r2SCAN+U run on Mg30NiVO32 in P4/mmm finished: conduction-band density-of-states effective mass = 8.3 m_e, N_C (300 K) = 6e+20 per cm³, E(next same-spin CB) − E(lowest CB) = 0.01 eV, energy distance to the bottom of the conduction band of opposite spin = 0.82 eV, m*_DOS,h = 20 m_e, valence band effective density of states N_v at 300 K = 2.3e+21 per cm³
r2SCAN+rVV10 run on Tl3PaU3S8 in R-3m finished: conduction-band density-of-states effective mass = 0.42 m_e, N_C (300 K) = 6.8e+18 per cm³, E(next same-spin CB) − E(lowest CB) = 0.16 eV, energy distance to the bottom of the conduction band of opposite spin = 0.40 eV, effective mass of holes = 0.83 m_e, m*_DOS,h = 0.76 m_e
r2SCAN meta-GGA run on tetragonal zinc thioaluminate in No. 111 finished: conduction-band density-of-states effective mass = 1.1 m_e, N_C (300 K) = 2.8e+19 per cm³, splitting between the lowest and second-lowest conduction bands = 0.00 eV, effective mass of holes = 1.2 m_e, m*_DOS,h = 7.4 m_e, valence band effective density of states N_v at 300 K = 5e+20 per cm³
r2SCAN+U run on Na3FeB4O9 in P21/m finished: conduction-band density-of-states effective mass = 28 m_e, N_C (300 K) = 3.7e+21 per cm³, E(next same-spin CB) − E(lowest CB) = 0.00 eV, effective mass of holes = 9.4 m_e, m*_DOS,h = 11 m_e, valence band effective density of states N_v at 300 K = 8.7e+20 per cm³
r2SCAN meta-GGA run on MgSO4 in Pnma finished: conduction-band density-of-states effective mass = 0.51 m_e, N_C (300 K) = 9.1e+18 per cm³, splitting between the lowest and second-lowest conduction bands = 1.48 eV, effective mass of holes = 8.3 m_e, m*_DOS,h = 18 m_e, valence band effective density of states N_v at 300 K = 1.9e+21 per cm³
r2SCAN+rVV10 run on triclinic C19H15O2P in No. 2 finished: conduction-band density-of-states effective mass = 9.2 m_e, N_C (300 K) = 7e+20 per cm³, splitting between the lowest and second-lowest conduction bands = 0.08 eV, effective mass of holes = 5.4 m_e, m*_DOS,h = 6.3 m_e, valence band effective density of states N_v at 300 K = 3.9e+20 per cm³
r2SCAN+rVV10 run on KC2N2I in C2/m finished: conduction-band density-of-states effective mass = 1.8 m_e, N_C (300 K) = 5.9e+19 per cm³, splitting between the lowest and second-lowest conduction bands = 0.58 eV, effective mass of holes = 1.9 m_e, m*_DOS,h = 2.8 m_e, valence band effective density of states N_v at 300 K = 1.1e+20 per cm³
r2SCAN meta-GGA run on monoclinic BaClN3 in No. 11 finished: conduction-band density-of-states effective mass = 1.1 m_e, N_C (300 K) = 3e+19 per cm³, splitting between the lowest and second-lowest conduction bands = 0.40 eV, effective mass of holes = 7.9 m_e, m*_DOS,h = 12 m_e, valence band effective density of states N_v at 300 K = 1.1e+21 per cm³
r2SCAN meta-GGA run on cubic Al5AuS8 in No. 216 finished: conduction-band density-of-states effective mass = 0.27 m_e, N_C (300 K) = 3.4e+18 per cm³, splitting between the lowest and second-lowest conduction bands = 0.25 eV, effective mass of holes = 1.2 m_e, m*_DOS,h = 6.9 m_e, valence band effective density of states N_v at 300 K = 4.5e+20 per cm³
r2SCAN+rVV10 run on monoclinic Ag2Cs2PuSe4 in No. 12 finished: conduction-band density-of-states effective mass = 8.4 m_e, N_C (300 K) = 6.1e+20 per cm³, E(next same-spin CB) − E(lowest CB) = 0.08 eV, effective mass of holes = 1.2 m_e, m*_DOS,h = 2.3 m_e, valence band effective density of states N_v at 300 K = 8.6e+19 per cm³
r2SCAN+rVV10 run on monoclinic HgI4In2Sn in No. 12 finished: conduction-band density-of-states effective mass = 0.50 m_e, N_C (300 K) = 9e+18 per cm³, splitting between the lowest and second-lowest conduction bands = 0.94 eV, effective mass of holes = 0.40 m_e, m*_DOS,h = 0.46 m_e, valence band effective density of states N_v at 300 K = 7.8e+18 per cm³
r2SCAN meta-GGA run on Prussian blue analogue C6FeK2N6Ni finished: conduction-band density-of-states effective mass = 8.6 m_e, N_C (300 K) = 6.3e+20 per cm³, E(next same-spin CB) − E(lowest CB) = 0.00 eV, energy distance to the bottom of the conduction band of opposite spin = 0.99 eV, effective mass of holes = 4.0 m_e, m*_DOS,h = 15 m_e
r2SCAN+rVV10 run on tetragonal Br5Cs2IZr in No. 107 finished: conduction-band density-of-states effective mass = 5.0 m_e, N_C (300 K) = 2.8e+20 per cm³, splitting between the lowest and second-lowest conduction bands = 0.00 eV, effective mass of holes = 1.2 m_e, m*_DOS,h = 2.3 m_e, valence band effective density of states N_v at 300 K = 8.8e+19 per cm³
r2SCAN meta-GGA run on monoclinic ErNaO12P4 in No. 14 finished: conduction-band density-of-states effective mass = 0.53 m_e, N_C (300 K) = 9.8e+18 per cm³, splitting between the lowest and second-lowest conduction bands = 0.65 eV, effective mass of holes = 7.8 m_e, m*_DOS,h = 9.6 m_e, valence band effective density of states N_v at 300 K = 7.5e+20 per cm³
r2SCAN+rVV10 run on orthorhombic Ca3GeTe4 in No. 31 finished: conduction-band density-of-states effective mass = 1.0 m_e, N_C (300 K) = 2.5e+19 per cm³, splitting between the lowest and second-lowest conduction bands = 0.00 eV, effective mass of holes = 0.75 m_e, m*_DOS,h = 2.0 m_e, valence band effective density of states N_v at 300 K = 6.9e+19 per cm³
r2SCAN+rVV10 run on monoclinic GePbS4Sr in No. 11 finished: conduction-band density-of-states effective mass = 0.96 m_e, N_C (300 K) = 2.4e+19 per cm³, splitting between the lowest and second-lowest conduction bands = 0.01 eV, effective mass of holes = 1.2 m_e, m*_DOS,h = 1.3 m_e, valence band effective density of states N_v at 300 K = 3.7e+19 per cm³
r2SCAN meta-GGA run on monoclinic La2NaO6Ta in No. 14 finished: conduction-band density-of-states effective mass = 3.8 m_e, N_C (300 K) = 1.9e+20 per cm³, splitting between the lowest and second-lowest conduction bands = 0.00 eV, effective mass of holes = 4.7 m_e, m*_DOS,h = 10 m_e, valence band effective density of states N_v at 300 K = 8.4e+20 per cm³
r2SCAN+rVV10 run on trigonal Mo3S6Se2W in No. 156 finished: conduction-band density-of-states effective mass = 2.0 m_e, N_C (300 K) = 7e+19 per cm³, splitting between the lowest and second-lowest conduction bands = 0.00 eV, effective mass of holes = 0.97 m_e, m*_DOS,h = 0.85 m_e, valence band effective density of states N_v at 300 K = 2e+19 per cm³
r2SCAN+rVV10 run on tetragonal CsHgLiTe2 in No. 119 finished: conduction-band density-of-states effective mass = 0.16 m_e, N_C (300 K) = 1.6e+18 per cm³, splitting between the lowest and second-lowest conduction bands = 1.83 eV, effective mass of holes = 0.93 m_e, m*_DOS,h = 1.2 m_e, valence band effective density of states N_v at 300 K = 3.4e+19 per cm³
r2SCAN+rVV10 run on monoclinic KSe4Tl2U in No. 10 finished: conduction-band density-of-states effective mass = 10 m_e, N_C (300 K) = 8.1e+20 per cm³, E(next same-spin CB) − E(lowest CB) = 0.00 eV, effective mass of holes = 1.2 m_e, m*_DOS,h = 1.8 m_e, valence band effective density of states N_v at 300 K = 5.8e+19 per cm³
r2SCAN meta-GGA run on monoclinic BaCa2F6 in No. 12 finished: conduction-band density-of-states effective mass = 0.62 m_e, N_C (300 K) = 1.2e+19 per cm³, splitting between the lowest and second-lowest conduction bands = 1.71 eV, effective mass of holes = 11 m_e, m*_DOS,h = 12 m_e, valence band effective density of states N_v at 300 K = 1e+21 per cm³
r2SCAN meta-GGA run on low clinoenstatite magnesium metasilicate finished: conduction-band density-of-states effective mass = 0.44 m_e, N_C (300 K) = 7.3e+18 per cm³, splitting between the lowest and second-lowest conduction bands = 1.77 eV, effective mass of holes = 6.8 m_e, m*_DOS,h = 7.1 m_e, valence band effective density of states N_v at 300 K = 4.7e+20 per cm³
r2SCAN+rVV10 run on orthorhombic Ag2SrTe2 in No. 62 finished: conduction-band density-of-states effective mass = 0.33 m_e, N_C (300 K) = 4.7e+18 per cm³, splitting between the lowest and second-lowest conduction bands = 0.27 eV, effective mass of holes = 0.55 m_e, m*_DOS,h = 1.4 m_e, valence band effective density of states N_v at 300 K = 4.2e+19 per cm³
r2SCAN+rVV10 run on orthorhombic Na2PtTe2 in No. 36 finished: conduction-band density-of-states effective mass = 2.0 m_e, N_C (300 K) = 7.3e+19 per cm³, splitting between the lowest and second-lowest conduction bands = 0.23 eV, effective mass of holes = 0.93 m_e, m*_DOS,h = 1.1 m_e, valence band effective density of states N_v at 300 K = 2.9e+19 per cm³
r2SCAN meta-GGA run on K2Hf3OF12 in R-3m finished: conduction-band density-of-states effective mass = 27 m_e, N_C (300 K) = 3.4e+21 per cm³, splitting between the lowest and second-lowest conduction bands = 0.00 eV, effective mass of holes = 47 m_e, m*_DOS,h = 23 m_e, valence band effective density of states N_v at 300 K = 2.8e+21 per cm³
r2SCAN meta-GGA run on monoclinic K3O6Pm2Pr in No. 12 finished: conduction-band density-of-states effective mass = 1.5 m_e, N_C (300 K) = 4.7e+19 per cm³, splitting between the lowest and second-lowest conduction bands = 0.63 eV, effective mass of holes = 3.1 m_e, m*_DOS,h = 6.2 m_e, valence band effective density of states N_v at 300 K = 3.9e+20 per cm³
r2SCAN+rVV10 run on Cs2AgAsBr6 in Fm-3m finished: conduction-band density-of-states effective mass = 0.67 m_e, N_C (300 K) = 1.4e+19 per cm³, splitting between the lowest and second-lowest conduction bands = 2.30 eV, effective mass of holes = 0.37 m_e, m*_DOS,h = 1.0 m_e, valence band effective density of states N_v at 300 K = 2.6e+19 per cm³
r2SCAN+U run on NaTi8O13 in P1 finished: conduction-band density-of-states effective mass = 6.3 m_e, N_C (300 K) = 3.9e+20 per cm³, E(next same-spin CB) − E(lowest CB) = 0.08 eV, m*_DOS,h = 21 m_e, valence band effective density of states N_v at 300 K = 2.5e+21 per cm³, energy offset ΔE to the next same-spin valence band = 0.11 eV
r2SCAN meta-GGA run on La2H2TeSe in P-3m1 finished: conduction-band density-of-states effective mass = 0.41 m_e, N_C (300 K) = 6.6e+18 per cm³, splitting between the lowest and second-lowest conduction bands = 0.40 eV, effective mass of holes = 1.9 m_e, m*_DOS,h = 3.6 m_e, valence band effective density of states N_v at 300 K = 1.7e+20 per cm³
r2SCAN+rVV10 run on cubic AgAsFr2I6 in No. 225 finished: conduction-band density-of-states effective mass = 0.47 m_e, N_C (300 K) = 8e+18 per cm³, splitting between the lowest and second-lowest conduction bands = 2.44 eV, effective mass of holes = 0.35 m_e, m*_DOS,h = 1.0 m_e, valence band effective density of states N_v at 300 K = 2.7e+19 per cm³
r2SCAN meta-GGA run on monoclinic CaN4P2 in No. 9 finished: conduction-band density-of-states effective mass = 1.2 m_e, N_C (300 K) = 3.5e+19 per cm³, splitting between the lowest and second-lowest conduction bands = 0.11 eV, effective mass of holes = 1.3 m_e, m*_DOS,h = 2.3 m_e, valence band effective density of states N_v at 300 K = 9e+19 per cm³
r2SCAN+U run on monoclinic AgCaFeLaO6 in No. 7 finished: conduction-band density-of-states effective mass = 3.2 m_e, N_C (300 K) = 1.4e+20 per cm³, E(next same-spin CB) − E(lowest CB) = 0.20 eV, effective mass of holes = 7.0 m_e, m*_DOS,h = 11 m_e, valence band effective density of states N_v at 300 K = 9e+20 per cm³